DFT results

With r2SCAN, we obtain for Al2 Sc1 Y4 (R-3m, #166) a nearest neighbours (Y–Al) of 3.00 Å and a nearest neighbours (Y–Sc) of 3.25 Å.
Calculations on Cu1 Ga1 Mn1 S3 (Cm, #8) with r2SCAN yield an elastic constant (C11) of 127 GPa, an elastic constant (C12) of 43.6 GPa, an elastic constant (C13) of 59.1 GPa, an elastic constant (C22) of 117 GPa, an elastic constant (C23) of 57.1 GPa and an elastic constant (C33) of 114 GPa.